DFT results

compound & space group & functional & frequency of the lowest Γ-point optical mode (negative values denote imaginary frequencies) [cm^-1] \\
\hline
CuNiPt6 & I4/mmm & EAM (force field) & 78.06 \\